{"compound": "C₈H₆CrO₃", "space_group": "P2₁/c, no. 14", "method": "r²SCAN+rVV10", "net moment [μB/atom]": 0.00}
{"compound": "Re₂Al", "space_group": "I4/mmm, no. 139", "method": "DFT (r2SCAN)", "quadrupole coupling size (Al) [MHz]": 0.923, "highest NQR line (Al) [MHz]": 0.277}
{"compound": "Zr3InN", "space_group": "P4/mbm", "method": "DFT (r2SCAN)", "unscreened plasma energy of free electrons [eV]": 2.22, "least unscreened plasma energy over polarisations [eV]": 2.13, "lowest plasmon [eV]": 15.68, "sunlight absorbed by an opaque piece [%]": 47, "daylight through a 10 nm film [%]": 22, "width of hyperbolic range [eV]": 0.00}
{"compound": "Cs3Y2USe6", "space_group": "C2/m", "method": "r²SCAN+rVV10", "electron mass (along b) [m_e]": 0.46, "electron mass (at 8° from the normal to the bc plane) [m_e]": 0.47, "electron mass (at 8° from c) [m_e]": 0.59}
{"compound": "ordered RbMg₀.₅Hg₀.₅I₃", "space_group": "P1, no. 1", "method": "r²SCAN+rVV10", "volume [Å³/atom]": 41.1}
{"compound": "Sc₅Ag₃", "space_group": "P6₃/mcm, no. 193", "method": "DFT (r2SCAN)", "permittivity at 633 nm (ε1)": -4.5, "permittivity at 633 nm (ε2)": 15}
{"compound": "KNa2AcBr6", "space_group": "R3", "method": "r²SCAN with spin–orbit coupling", "valence spin splitting [meV]": 5, "conduction spin splitting [meV]": 0.00, "conduction spin splitting coefficient α [eV Å]": 0.09}
{"compound": "VAl₁₄", "space_group": "P4₂/mnm, no. 136", "method": "DFT (r2SCAN)", "electrons per atom (filled shells, V 3d)": 4.2, "band centre from the Fermi level (filled shells, V 3d) [eV]": -1.62, "electrons per atom (filled shells, Al 3p)": 2.1, "band centre from the Fermi level (filled shells, Al 3p) [eV]": -4.43}
{"compound": "PdIn₂", "space_group": "Fm-3m, no. 225", "method": "DFT (r2SCAN)", "permittivity at 633 nm (ε1)": -10, "permittivity at 633 nm (ε2)": 8.2}
{"compound": "C₁₆H₁₂ClN₃S", "space_group": "P-1, no. 2", "method": "r²SCAN+rVV10", "mean Bader charge (C) [e]": 0.12, "mean Bader charge (H) [e]": 0.07, "mean Bader charge (N) [e]": -0.92, "mean Bader charge (S) [e]": 0.27, "mean Bader charge (Cl) [e]": -0.25}
{"compound": "Zr₂Zn₂Ga", "space_group": "P4/mbm, no. 127", "method": "DFT (r2SCAN)", "states at the Fermi level per eV per atom of its element (Zr 4d)": 0.94, "states at the Fermi level per eV per atom of its element (Zn 3d)": 0.018, "states at the Fermi level per eV per atom of its element (Ga 4s)": 0.038, "states at the Fermi level per eV per atom of its element (Ga 4p)": 0.17}
{"compound": "FeS6F2", "space_group": "P-1", "method": "r²SCAN+rVV10", "bulk modulus [GPa]": 23}
{"compound": "Ce3Sn7", "space_group": "Cmmm", "method": "DFT (r2SCAN)", "energy of formation [eV/atom]": -0.63}
{"compound": "La₄SbTeS₂", "space_group": "Imma, no. 74", "method": "r²SCAN+rVV10", "permittivity at 633 nm (ε1)": 3.3, "permittivity at 633 nm (ε2)": 3.9}
{"compound": "La₃CuGe", "space_group": "C2/m, no. 12", "method": "DFT (r2SCAN)", "magnetisation [T]": 0.10, "spin polarisation at Fermi level [%]": 11}
{"compound": "Nb₂Ni₃S₈", "space_group": "Pbam, no. 55", "method": "DFT (r2SCAN)", "mean electron mass [m_e]": 0.78}
{"compound": "RbRuH₂Cl₈", "space_group": "P-1, no. 2", "method": "r²SCAN+rVV10", "nearest neighbours (H–Cl) [Å]": 1.31, "nearest neighbours (Ru–Cl) [Å]": 2.28, "nearest neighbours (Rb–Cl) [Å]": 3.47}
{"compound": "Sr₂Ir₄ZnSb₃", "space_group": "P-4m2, no. 115", "method": "DFT (r2SCAN)", "mean Bader basin volume (Sr) [Å³]": 17.8, "mean Bader basin volume (Ir) [Å³]": 24.6, "mean Bader basin volume (Zn) [Å³]": 13.9, "mean Bader basin volume (Sb) [Å³]": 21.0}
{"compound": "K₂Tl₃InI₆", "space_group": "C2/m, no. 12", "method": "r²SCAN+rVV10", "energy of formation [eV/atom]": -0.99}
{"compound": "Ta₁₂P₇", "space_group": "P-6, no. 174", "method": "DFT (r2SCAN)", "mean Bader charge (Ta) [e]": 0.94, "mean Bader charge (P) [e]": -1.61}
{"compound": "Cu4Te5O12Cl4", "space_group": "P4/n", "method": "r²SCAN+U", "net moment [μB/atom]": 0.00}
{"compound": "Mo2PdPt3", "space_group": "Pmm2", "method": "DFT (r2SCAN)", "states at Fermi level with spin-orbit coupling [per eV per atom]": 0.62}
{"compound": "Ni₃RuGe₂", "space_group": "Pmc2₁, no. 26", "method": "DFT (r2SCAN)", "mean Bader basin volume (Ni) [Å³]": 11.1, "mean Bader basin volume (Ru) [Å³]": 15.0, "mean Bader basin volume (Ge) [Å³]": 12.6}
{"compound": "Ti₁₂NbSn₃", "space_group": "Pmmm, no. 47", "method": "DFT (r2SCAN)", "nearest neighbours (Ti–Ti) [Å]": 2.50, "nearest neighbours (Ti–Nb) [Å]": 2.83, "nearest neighbours (Ti–Sn) [Å]": 2.89}